HSEsol gives a tellurium dopant on a sulfur site (site 1 of 3) in a sheet of ordered PtS1.5Se0.5 (doped with 16.7% tellurium) (remark: doubtful) an electron affinity χ of 4.05 eV. SevenNet-0+D3(BJ) (machine-learned potential) predicts that ordered Hf0.5Ti0.5B2 (I-4m2) has a V/N of 9.0 Å3/atom. HSE06 gives the (010) surface of RbAgH2Br4 (I222) (12.1 Å film) a film thickness measured between the outermost atomic centers of 11.04 Å and a shortest interatomic distance of 1.509 Å. rev-vdW-DF2 gives an antimony dopant on a tellurium site (site 4 of 4) in GeTe4Ti (Cmc21) (substitution level 1/24) (remark: doubtful: it includes the strain energy of another functional's geometry) an energy of substitution of 0.50 eV.